Computed values

strained H:Si(001)-2×1 (ε_∥ = −3.0%), neutral Sb atom on Si's site, cell area 2.22 nm² / r²SCAN+rVV10 (remark: its k-points omit Γ, so the gap may be too wide) / theoretical gap of the thin slab with its surface states (with Sb in the top atomic layer, without that site's H) 1.14 eV
the gas-phase oxidative addition Rh(CH2CHCH2)(CO) + NH3 → RhH(CH2CHCH2)(NH2)(CO) / transition-state theory with Eckart tunneling on ωB97M-V//ωB97X-D3(BJ) (remark: this method missed its lab check on rates; may be far slower at low pressure; the pair may be trapped as a complex) / log10 of the rate constant in cm³ molecule⁻¹ s⁻¹ (100 °C, high-pressure limit) -18.6 / log10 of the rate constant in cm³ molecule⁻¹ s⁻¹ (200 °C, high-pressure limit) -17.6 / log10 of the rate constant in cm³ molecule⁻¹ s⁻¹ (300 °C, high-pressure limit) -16.9 / log10 of the rate constant in cm³ molecule⁻¹ s⁻¹ (400 °C, high-pressure limit) -16.4
Mo(110) (clean surface), reaction Mo(NtBu)2(NMe2)2 → Mo(NtBu)2(NMe2)* + NMe2* (Mo(NtBu)2(NMe2)2 = bis(tert-butylimido)bis(dimethylamido)molybdenum) at a full inhibitor layer of ethanol (bound by EtOH → C2H5O* + ½ H2; 5.9 per nm²), less one molecule per cell,, surface cell area 1.54 nm², p = 10 Pa / transition-state theory on r²SCAN+rVV10 (remark: not checked against measurements; a lower path may exist; a product has no bond to the surface, and might desorb; from a constrained structure, not a true saddle; the inhibitors move aside, over an unknown barrier; the reference layer relaxed to a lower form; with estimated vibrations) / log10 of the reverse rate constant in s⁻¹ (250 °C) -1.1
an O vacancy with added F near the interface of amorphous SiO2 on amorphous InGaZnO4 (model 2), 1.7 Å into the amorphous SiO2 from interface 1 / HSE06 (remark: one site in one model; one charge is only metastable; a nearby site is lower; a lower state of another sort isn't counted; includes a wider rearrangement of the stack; this method missed its lab check) / transition level above valence band of amorphous InGaZnO4 (+1/-1) 2.73 eV
Al [Fm-3m], randomly placed P atoms on Al sites, 5.8 per 100 lattice sites / r²SCAN on PBEsol geometries / rough share of the projected density of states at the Fermi level (on Al) 89 % / rough share of the projected density of states at the Fermi level (on P) 11 %
4H-SiC(000-1) with all other surface sites terminated by H, reaction CH3* + H* → CH2* + H2(g) (elimination from an adsorbed fragment; the group's H leaves with the other site's H) at two neighbouring top atoms (C-CH3 and C-H), cell area 0.98 nm² / transition-state theory on r²SCAN+rVV10 (remark: not checked against measurements) / log10 of the rate constant of crossing the barrier in s⁻¹ (1100 °C) 1.3 / log10 of the rate constant of crossing the barrier in s⁻¹ (1350 °C) 3.5 / log10 of the rate constant of crossing the barrier in s⁻¹ (1600 °C) 5.1
BaIn [Cmcm], r2SCAN-relaxed structure, c < a < b / HSE06 / mean Fermi velocity 5.57 ×10⁵ m/s
reaction Ni(Me-amd)* → Ni(CH3NC(CH3)NCH2)* + H* on Ni-terminated δ-Ni2Si(100) (axes b < a < c), Me-amd: N,N'-dimethylacetamidinate / r²SCAN+rVV10//rev-vdW-DF2 (remark: the same calculation in rev-vdW-DF2 missed its lab check; the barrier may be too low, as DFT didn't follow the whole path) / activation barrier from the adsorbed reactant 0.89 eV
bare W(110) slab, N atom (bonded to 3 Si, and to W of the surface) of intact adsorbed trisilylamine, adsorption density 0.88 nm⁻² / PBEsol ΔSCF on r²SCAN+rVV10 geometries (remark: its lab check passed, but had no case like this; partly dissociated, with a bond stretched by over 18%; at best metastable, as a reacted form is lower) / core-level N 1s binding energy (from the Fermi level, calibrated to one measured line) 397.61 eV
Si-O bond breaking by H3PO4(aq) plus H3O⁺(aq) in SiO2 modeled as a Si(OSiH3)3-OH cluster, 3 more waters included explicitly, 1 mol dm⁻³ etchant with its components already associated, proceeds associatively / r²SCAN-D4/SMD//B3LYP-D4 (remark: this method missed its lab check) / Gibbs energy of the reactant complex relative to the separated reactants (25 °C) 18.2 kJ/mol / Gibbs energy of the first transition state relative to the separated reactants (Si-O forms and H transfer, 25 °C) 57.9 kJ/mol / Gibbs energy of the intermediate relative to the separated reactants (adduct, 25 °C) 57.4 kJ/mol / Gibbs energy of the product complex relative to the separated reactants (25 °C) 7.0 kJ/mol
H adatom on Ru(0001) precovered with 9.8 CO per nm², supercell area of 1.02 nm² / rev-vdW-DF2 / net Bader charge on the adsorbate -0.23 e / work function change on adsorption -0.09 eV / highest harmonic wavenumber of the adsorbate 1167 cm-1
wurtzite AlN with La on 16.7% of the cation sites, (0001) film at -2% biaxial strain, one quasi-random Al40La8N48 cell, uniform polarization reversal through the layered hexagonal structure / r²SCAN (remark: not checked against measurements) / switching barrier 469.5 meV per formula unit / energy of the reversed state relative to the start, with the dopants left in place 11.1 meV per formula unit / spontaneous polarization (half the charge switched along c) 130.7 μC/cm²
tetragonal (P42/nmc) ZrO2 with Al on 12.5% of the cation sites, Ge on 6.25% of the cation sites and compensating vacancies on 3.12% of the O sites, stress-free, one quasi-random Zr26Al4Ge2O62 cell / HSE06 on r²SCAN+rVV10 geometries (remark: the same calculation in r2SCAN+rVV10 missed its lab check; the polar phase is strongly distorted; the tetragonal cell is distorted, and is tetragonal only on average) / energy relative to the polar Pca21 phase -106.1 meV per formula unit
amorphous In-Ga-Zn oxide (In:Ga:Zn = 4:2:3), O atom (bonded to 4 Zn at 1.90 to 2.01 Å), defect-free, quenched sample 1 / r²SCAN (remark: such values missed their lab check; a learned potential made the glass) / quadrupole coupling C_Q of ¹⁷O -2.55 MHz / field-gradient asymmetry η 0.72
surface reaction cyclo[CH(O)CHCHCHCHCH](a) → CHCHCHCHCHCHO(a) on the Rh(111) facet / optB88-vdW//rev-vdW-DF2 (remark: not checked against measurements) / reaction energy (each species adsorbed separately) 0.01 eV
GaN, Re substitutional on Ga (Re(Ga)), lowest-energy configuration for each charge state / HSE06 (remark: not checked against measurements) / change in formation energy at a hydrostatic volume change of -1.5% (charge 0) 79 meV / change in formation energy at a hydrostatic volume change of +1.5% (charge 0) -77 meV / change in formation energy at -2% biaxial strain in the (001) plane (charge 0) 246 meV / change in formation energy at +2% biaxial strain in the (001) plane (charge 0) -232 meV / change in formation energy at -1% strain under uniaxial stress along [100] in the most favourable orientation (charge 0) 40 meV / change in formation energy at +1% strain under uniaxial stress along [100] in the most favourable orientation (charge 0) -42 meV
a free-standing (011) film of 8 cation layers cut from monoclinic (P21/c) HfO2, 2×1 cell, bare / r²SCAN+rVV10 (remark: not checked against measurements) / mean bond length of O bound to 2 cations (at the surface) 1.97 Å / mean Bader charge of O bound to 2 cations (at the surface) -1.22 e / mean bond length of O bound to 3 cations (at the surface) 2.11 Å / mean Bader charge of O bound to 3 cations (at the surface) -1.32 e
gaseous TaCl2(NMe2), name: dichloro(dimethylamido)tantalum / ωB97M-V without VV10//ωB97X-D3(BJ) (remark: not checked against measurements; a ground state's spin is unsure; spin-contaminated) / mean static electronic polarizability 16.8 Å³
diamond-structure Ge (Fd-3m) in which In replaces 0.463% of the atoms (N_In = 2.0×10²⁰ cm⁻³), periodically repeated neutral dopants, lattice constants fixed at the undoped r2SCAN values, no SOC, L-point conduction band edge / r²SCAN (remark: not checked against measurements) / Fermi level below the valence band edge (undoped host with as many holes in jellium) 0.153 eV
α-quartz SiO2, interstitial B (B(i)) / r²SCAN / distance from the B atom to its nearest neighbour, O (charge +3) 1.51 Å / distance from the B atom to its nearest neighbour, O (charge +1) 1.31 Å / distance from the B atom to its nearest neighbour, O (charge -1) 1.30 Å / distance from the B atom to its nearest neighbour, O (charge -2) 1.43 Å
2H-WSe2, Ge substitutional on W (Ge(W)) / HSE06 / transition level above valence band (-1/-2) 0.92 eV / transition level below conduction band (-1/-2) 0.59 eV
rutile cell of 8 TiO2 formula units with substitution of 1 Al for Ti and 1 F for O, lowest-energy arrangement considered, +2% biaxial epitaxial strain, (001) film, space group Cm, ideal rutile axes ordered a ≤ b, single-domain state at 0 K with strain held fixed / PBEsol (remark: the same calculation in r2SCAN+rVV10 missed its lab check; the cell is polar, so this may be a frozen ferroelectric's response; r2SCAN+rVV10 missed a lab check of how strain shifts anatase's soft mode; undoped rutile TiO2 comes out much too soft) / polarization induced by 1 MV/cm (normal to the film, in the softer sense) 16.92 μC/cm² / energy density stored at 1 MV/cm (normal to the film, in the softer sense) 7.14 J/cm³
amorphous WO3 slab with a surface OH density of 4.1 per nm², modeling the native oxide on tungsten, reaction O-H* + Hf(NMe2)4 → O-Hf(NMe2)3* + HNMe2 (Hf(NMe2)4 = tetrakis(dimethylamido)hafnium) at a full inhibitor layer of acetic acid (bound by AcOH + OH* → C2H3O2* + H2O; 3.4 per nm²), less one molecule per cell,, surface cell area 1.46 nm², p = 10 Pa / transition-state theory on optB88-vdW//r²SCAN+rVV10 (remark: not checked against measurements; from a constrained structure, not a true saddle; may be too low, as electrons probably enter the slab's coarsely sampled conduction band; one patch of a glass that a learned potential made; the constraint may raise the top; with estimated vibrations) / Arrhenius activation energy of the reaction from the adsorbed state (250 °C) 0.74 eV / log10 of the rate constant of the reaction from the adsorbed state in s⁻¹ (250 °C) 6.1 / log10 of the reverse rate constant in s⁻¹ (250 °C) 3.2 / log10 of the reaction probability per collision (250 °C) -0.9
amorphous multicomponent oxide with In, Ga and Zn cations in a mole ratio of 3:1:2, Zn atom (bonded to 5 O; to 4 O without the defect; 1.85 Å from the defect) at an O vacancy (charge +2; the missing O was bonded to 3 In and 1 Zn; nearest metals Zn at 1.9 Å, In at 1.9 Å, In at 2.6 Å, In at 2.9 Å and In at 3.0 Å) / r²SCAN (remark: not checked against measurements; a learned potential made the glass; without the cell's charged background, about 0.2 eV higher per unit of positive charge; with the core hole its sign may differ) / initial-state Zn 1s binding-energy shift (relative to its element's mean in the defect-free film) -0.18 eV / initial-state Zn 1s binding-energy shift (relative to the same atom without the defect) -0.45 eV
gas-phase reaction MoO2Cl2(NHMe2) → MoO2Cl2 + HNMe2 / a collision-limit estimate on r²SCAN-D4//PBE0-D3(BJ) (remark: not checked against measurements) / log10 of an upper bound on the high-pressure rate constant in s⁻¹ (200 °C) 9.1 / log10 of an upper bound on the high-pressure rate constant in s⁻¹ (300 °C) 10.8 / log10 of an upper bound on the high-pressure rate constant in s⁻¹ (400 °C) 12.0
ZnO, S substitutional on O (S(O)), with 1 × 10²⁰ cm⁻³ of charge-neutral defects / r²SCAN + T-matrix and Boltzmann transport (remark: this method missed its lab check; the longest shear waves are probably too slow) / mean phonon-defect scattering rate (0.5 THz) 0.011 ns⁻¹ / mean phonon-defect scattering rate (1 THz) 0.17 ns⁻¹
the reaction 1/2 NiSi(s) + SiH2Cl2(g) → 1/2 NiSi2(s) + 1/2 SiCl4(g) + H2(g) / optB88-vdW//rev-vdW-DF2 (remark: not checked against measurements) / electronic reaction energy -0.02 eV / reaction free energy with each gas at 1 bar (200 °C) -0.21 eV / reaction free energy with each gas at 1 bar (300 °C) -0.24 eV / reaction free energy with each gas at 1 bar (400 °C) -0.28 eV
isolated neutral Cd–Tl atom pair, state: lowest found, energy reference: free atoms / scalar-relativistic r²SCAN (remark: not checked against measurements; lacks spin-orbit coupling, which matters here) / interaction energy (1.2 Å apart) 142.9 eV / interaction energy (1.3 Å apart) 93.55 eV / interaction energy (1.4 Å apart) 61.35 eV / interaction energy (1.5 Å apart) 40.43 eV / interaction energy (1.6 Å apart) 26.65 eV / interaction energy (1.8 Å apart) 11.38 eV
wurtzite AlN [P63mc], C on N's site, neutral, 1 unpaired electron, averaged over directions / PBEsol (partly with r²SCAN force constants) + T-matrix and Boltzmann transport (remark: the same calculation in r2SCAN missed its lab check; leaves out scattering by the defect's spin or reorientation; from a small supercell, whose images affect the defect strongly; rough, as a distortion around the defect is nearly unstable; the force constants are rough; sensitive to a small gap between the defect's levels) / lattice thermal conductivity at 300 K (1e17 defects/cm³) 305 W/(m K) / lattice thermal conductivity at 300 K (1e18 defects/cm³) 277 W/(m K) / lattice thermal conductivity at 300 K (1e19 defects/cm³) 210 W/(m K) / lattice thermal conductivity at 300 K (1e20 defects/cm³) 98.5 W/(m K) / lattice thermal conductivity at 300 K (1e21 defects/cm³) 21.0 W/(m K)
Ta [Im-3m], Cl migration by the interstitial mechanism, under 1 bar each of HCl and H2, as if the solution stayed dilute and no compound formed / r²SCAN + harmonic transition-state theory (remark: not checked against measurements) / log10 of the permeability in atoms/(m s) (100 °C) -30.8 / log10 of the permeability in atoms/(m s) (400 °C) -9.5 / log10 of the permeability in atoms/(m s) (800 °C) 0.4
HfF4 in the amorphous phase, reaction Hf* + F* + Zn(C2H5)2(g) → Hf(C2H5)* + ZnF(C2H5)(g) at a top Hf atom (originally bonded to 6 F), 1.39 nm² supercell / ωB97M-V//r²SCAN+rVV10 (remark: not checked against measurements; one site of one small amorphous model) / reaction energy of the ligand's uptake 1.05 eV
clean Si(111)-2×2 with adatoms, band of the antisymmetric Ge-H stretch of GeH3 bonded to Si (2 modes per cell) at the reacting site after the step GeH4(g) → GeH3* + H* (at an adatom and the nearest rest atom (bare Si and bare Si)), 1.5 nm² surface cell / r²SCAN+rVV10 (remark: the product may have lower forms) / mean length of the stretching bonds 1.528 Å / Cartesian force constant between the bond's two atoms (along the bond) 15.8 eV/Å²